Calculated properties

With PBE0-D3(BJ)//ωB97X-D3(BJ), we obtain for the gas-phase dissociation MoCp(NO) → Mo(NO) + Cp (remark: not checked against measurements; a ground state's spin is unsure) a 0 K bond dissociation energy of 3.51 eV. With r2SCAN-D4//ωB97X-D3(BJ), we obtain for the SiH2 + SH dissociation channel of the isolated SiH2(SH) molecule (remark: not checked against measurements) a 0 K bond dissociation energy of 3.17 eV. Calculations on the gas-phase dissociation SeF3 → SeF2 + F with ωB97M-V//ωB97X-D3(BJ) (remark: not checked against measurements) yield a 0 K bond dissociation energy of 2.66 eV. With r2SCAN-D4//ωB97X-D3(BJ), we obtain for the CHF2 + CN dissociation channel of the isolated CHF2CN molecule (parent molecule: difluoroacetonitrile) (remark: not checked against measurements) a 0 K bond dissociation energy of 4.60 eV. Calculations on the vapor-phase elimination of atomic Cl from WCl5(NCO) to give WCl4(NCO) with B2GP-PLYP-D3(BJ)//ωB97X-D3(BJ) (remark: not checked against measurements) yield a 0 K bond dissociation energy of 2.45 eV. With CCSD(T)//ωB97X-D3(BJ), we obtain for the vapor-phase elimination of atomic Br from GeOBr to give GeO (remark: not checked against measurements) a 0 K bond dissociation energy of 0.73 eV. Calculations on the vapor-phase elimination of atomic O from CrO2Br to give CrOBr with r2SCAN-D4//ωB97X-D3(BJ) (remark: not checked against measurements; the double hybrid and the other functionals disagree) yield a 0 K bond dissociation energy of 5.13 eV. With ωB97M-V//ωB97X-D3(BJ), we obtain for the gas-phase dissociation BH3(NMe3) → BH2(NMe3) + H (remark: not checked against measurements) a 0 K bond dissociation energy of 4.39 eV. With CCSD(T)//ωB97X-D3(BJ), we obtain for the gas-phase dissociation InMeBr → InMe + Br (remark: not checked against measurements) a 0 K bond dissociation energy of 2.17 eV. Calculations on the vapor-phase elimination of atomic O from MoOCl2 to give MoCl2 with B2GP-PLYP-D3(BJ)//ωB97X-D3(BJ) (remark: not checked against measurements) yield a 0 K bond dissociation energy of 6.89 eV. Calculations on the vapor-phase elimination of atomic H from MoHCl2 to give MoCl2 with ωB97M-V//ωB97X-D3(BJ) (remark: not checked against measurements) yield a 0 K bond dissociation energy of 2.47 eV. With PBE0-D3(BJ)//ωB97X-D3(BJ), we obtain for the gas-phase atomization of AsH to As + H (remark: not checked against measurements) a 0 K bond dissociation energy of 2.74 eV.